DFT results

r²SCAN on HSE06 geometries predicts that the Ga–vacancy pair (V(Si)–Ga(Si)) in diamond cubic Si (charge 0, spin 1/2, about Cs symmetry, nucleus: Si with 4 Si at 2.35 to 2.37 Å, 5.95 Å from the atom with the most spin, mean of 2 alike) (remark: the isotropic part lacks core polarization) has a ²⁹Si isotropic hyperfine coupling constant of -18.0 MHz and an axial spin-dipolar term b of the ²⁹Si A-tensor (A∥ = a_iso + 2b) of -3.23 MHz.
r²SCAN on HSE06 geometries predicts that the F interstitial in alpha-quartz SiO₂ [P3₂21, no. 154] (charge 0, spin 1/2, about C1 symmetry, nucleus: Si with 4 O at 1.60 to 1.68 Å, 1.68 Å from the atom with the most spin) (remark: the isotropic part lacks core polarization) has a ²⁹Si isotropic hyperfine coupling constant of 31.4 MHz and an axial spin-dipolar term b of the ²⁹Si A-tensor (A∥ = a_iso + 2b) of -0.47 MHz.